ωB97M-V/C-PCM//B3LYP-D4 predicts that the breaking of the Ge-O bond in a cluster model of GeO₂, Ge(OGeH₃)(OH)₂-OGeH₃, by aqueous H₂O₂ along a pathway that preserves the latter's O-O bond (3 further explicit waters, etchant at 1 mol/L, associative path) (remark: this method missed its lab check; a lower path may exist) has an effective activation Gibbs energy at 25 °C (maximum rise above the lowest preceding minimum, reactants included) of 79.8 kJ mol⁻¹ and a per-bond log10 TST rate (rate in s⁻¹) for 1 M etchant at T = 25 °C of -1.2.
ωB97M-V/C-PCM//B3LYP-D4 predicts that Si-Si bond oxidation in an aqueous medium with HO₂⁻ as the oxidant (silicon represented by a SiH₂(OH)-SiH₂SiH₃ cluster) (3 further explicit waters, etchant at 1 mol/L, multistep oxidation) (remark: this method missed its lab check) has an effective activation Gibbs energy at 25 °C (maximum rise above the lowest preceding minimum, reactants included) of 23.9 kJ mol⁻¹ and a per-bond log10 TST rate (rate in s⁻¹) for 1 M etchant at T = 25 °C of 8.6.
r2SCAN-D4/SMD//B3LYP-D4 predicts that the aqueous oxidation of the Ge-Ge bond of GeH3-GeH3 (a cluster model of germanium) by H2O2 (3 further explicit waters, etchant at 1 mol/L, one-step oxidation) (remark: this method missed its lab check; B3LYP-D4 and ωB97M-V disagree, so the saddle may be misplaced; ωB97M-V's barriers for Ge and SiGe are far above those from measured etch rates) has an effective activation Gibbs energy at 25 °C (maximum rise above the lowest preceding minimum, reactants included) of 113.6 kJ mol⁻¹ and a per-bond log10 TST rate (rate in s⁻¹) for 1 M etchant at T = 25 °C of -7.1.
ωB97M-V/SMD//B3LYP-D4 gives the aqueous oxidation of the Si-C bond of Si(OH)3-CH3 (a cluster model of a low-k organosilicate) by HO2⁻ (3 further explicit waters, etchant at 1 mol/L, multistep oxidation) (remark: this method missed its lab check; probably too high, as this functional overestimates saddles with a long O-O bond) an effective activation Gibbs energy at 25 °C (maximum rise above the lowest preceding minimum, reactants included) of 128.0 kJ mol⁻¹, a per-bond log10 TST rate (rate in s⁻¹) for 1 M etchant at T = 25 °C of -9.6 and a log10 k_Eyring (second order, per bond, k in L mol⁻¹ s⁻¹, dilute limit, 25 °C) of -8.2.